First-principles data

* amorphous In-Ga-Zn oxide (In:Ga:Zn = 3:1:2), O atom (bonded to 1 In and 3 Zn; 2.84 Å from the defect) at interstitial H (charge -1; as a hydroxyl; nearest metals In at 2.5 Å, In at 2.6 Å, Zn at 2.6 Å, Zn at 2.7 Å and Zn at 2.7 Å): HSE06 on r2SCAN geometries (remark: such values missed their lab check; a learned potential made the glass; metals trap two of the electrons, and in HSE06 such forms are almost never as stable as charge +1; includes a lasting rearrangement of the glass) quadrupole coupling C_Q of ¹⁷O -2.40 MHz
* gaseous As(NH2)2, name: diamidoarsenic: binary-encounter-Bethe (BEB) theory on Hartree-Fock orbitals with an ωB97M-V threshold (remark: this method missed its lab check) peak total electron-impact ionization cross section 9.10 Å²